DFT results

At the r2SCAN meta-GGA level, Ag2RhV2Se6 (#2) shows an electrons per atom (filled shells, Ag 4d) of 9.8, a band centre from the valence band top (filled shells, Ag 4d) of -3.95 eV, an electrons per atom (filled shells, Rh 4d) of 7.9, a band centre from the valence band top (filled shells, Rh 4d) of -2.86 eV, an electrons per atom (filled shells, V 3d) of 3.7 and a band centre from the valence band top (filled shells, V 3d) of -1.98 eV.

According to r²SCAN+U+rVV10, Co2MnO6 (C2/m) has an electrons per atom (filled shells, Co 3d) of 6.9, a band centre from the valence band top (filled shells, Co 3d) of -3.56 eV, an electrons per atom (filled shells, Mn 3d) of 4.8, a band centre from the valence band top (filled shells, Mn 3d) of -3.78 eV, an electrons per atom (filled shells, O 2p) of 4.8 and a band centre from the valence band top (filled shells, O 2p) of -2.96 eV.

According to r²SCAN+rVV10, Tl3Bi2PuSe6 (C2/m) has an electrons per atom (filled shells, Tl 6s) of 1.9, a band centre from the valence band top (filled shells, Tl 6s) of -4.78 eV, an electrons per atom (filled shells, Tl 6p) of 1.0, an electrons per atom (filled shells, Bi 6s) of 2.0, a band centre from the valence band top (filled shells, Bi 6s) of -10.47 eV and an electrons per atom (filled shells, Bi 6p) of 2.2.

At the r²SCAN+rVV10 level, LaY2Bi2 (#127) shows an electrons per atom (filled shells, Bi 6s) of 1.6, a band centre from the Fermi level (filled shells, Bi 6s) of -11.23 eV, an electrons per atom (filled shells, Bi 6p) of 3.7 and a band centre from the Fermi level (filled shells, Bi 6p) of -2.84 eV.

At the r²SCAN+rVV10 level, Rb3Y3NpS8 (#166) shows an electrons per atom (filled shells, S 3p) of 4.8 and a band centre from the valence band top (filled shells, S 3p) of -1.81 eV.

According to r²SCAN+rVV10, (O2)FeF6 (#2) has an electrons per atom (filled shells, Fe 3d) of 5.5, a band centre from the valence band top (filled shells, Fe 3d) of -4.30 eV, an electrons per atom (filled shells, O 2p) of 3.3, a band centre from the valence band top (filled shells, O 2p) of -6.64 eV, an electrons per atom (filled shells, F 2p) of 5.4 and a band centre from the valence band top (filled shells, F 2p) of -1.89 eV.

At the r²SCAN+rVV10 level, Ag2NpBr6 (#162) shows an electrons per atom (filled shells, Ag 4d) of 9.9, a band centre from the valence band top (filled shells, Ag 4d) of -2.24 eV, an electrons per atom (filled shells, Np 6d) of 2.2, an electrons per atom (filled shells, Np 5f) of 3.9, a band centre from the valence band top (filled shells, Np 5f) of -1.08 eV and an electrons per atom (filled shells, Br 4p) of 5.3.

According to r2SCAN meta-GGA, Ra2BiF8 (#44) has an electrons per atom (filled shells, Bi 6s) of 1.5, a band centre from the valence band top (filled shells, Bi 6s) of -7.93 eV, an electrons per atom (filled shells, Bi 6p) of 0.9, a band centre from the valence band top (filled shells, Bi 6p) of -4.54 eV, an electrons per atom (filled shells, F 2p) of 5.7 and a band centre from the valence band top (filled shells, F 2p) of -2.54 eV.

At the r2SCAN meta-GGA level, SbTe3O8 (#206) shows an electrons per atom (filled shells, Te 5p) of 1.9, a band centre from the valence band top (filled shells, Te 5p) of -6.42 eV, an electrons per atom (filled shells, O 2p) of 4.8 and a band centre from the valence band top (filled shells, O 2p) of -4.95 eV.

At the r2SCAN meta-GGA level, Ca6Ge2N (P21/c) shows an electrons per atom (filled shells, Ge 4s) of 1.7, a band centre from the valence band top (filled shells, Ge 4s) of -7.23 eV, an electrons per atom (filled shells, Ge 4p) of 4.4, a band centre from the valence band top (filled shells, Ge 4p) of -0.86 eV, an electrons per atom (filled shells, N 2p) of 4.9 and a band centre from the valence band top (filled shells, N 2p) of -2.16 eV.

According to r²SCAN+U, CaMn5O7 (P21/m) has an electrons per atom (filled shells, Mn 3d) of 5.1, a band centre from the valence band top (filled shells, Mn 3d) of -3.47 eV, an electrons per atom (filled shells, O 2p) of 5.2 and a band centre from the valence band top (filled shells, O 2p) of -3.94 eV.

At the r2SCAN meta-GGA level, NiPd3Ga (#12) shows an electrons per atom (filled shells, Ni 3d) of 8.7, a band centre from the Fermi level (filled shells, Ni 3d) of -2.14 eV, an electrons per atom (filled shells, Pd 4d) of 9.3, a band centre from the Fermi level (filled shells, Pd 4d) of -3.09 eV, an electrons per atom (filled shells, Ga 4s) of 1.1 and a band centre from the Fermi level (filled shells, Ga 4s) of -7.40 eV.

At the r2SCAN meta-GGA level, Sc3MnCo2 (#123) shows an electrons per atom (filled shells, Sc 3d) of 2.0, a band centre from the Fermi level (filled shells, Sc 3d) of -1.73 eV, an electrons per atom (filled shells, Mn 3d) of 5.4, a band centre from the Fermi level (filled shells, Mn 3d) of -3.67 eV, an electrons per atom (filled shells, Co 3d) of 7.9 and a band centre from the Fermi level (filled shells, Co 3d) of -1.91 eV.

At the r2SCAN meta-GGA level, CuGa5O8 (#216) shows an electrons per atom (filled shells, Cu 3d) of 9.7.

According to r2SCAN meta-GGA, CePu2H8 (#71) has an electrons per atom (filled shells, Ce 5d) of 1.8, a band centre from the Fermi level (filled shells, Ce 5d) of -4.57 eV, an electrons per atom (filled shells, Ce 4f) of 1.2, a band centre from the Fermi level (filled shells, Ce 4f) of -0.65 eV, an electrons per atom (filled shells, Pu 6d) of 2.0 and a band centre from the Fermi level (filled shells, Pu 6d) of -4.74 eV.

At the r2SCAN meta-GGA level, NaLi3U2S6 (#12) shows an electrons per atom (filled shells, U 6d) of 2.4, an electrons per atom (filled shells, U 5f) of 2.9, a band centre from the valence band top (filled shells, U 5f) of -1.14 eV, an electrons per atom (filled shells, S 3p) of 4.7 and a band centre from the valence band top (filled shells, S 3p) of -3.04 eV.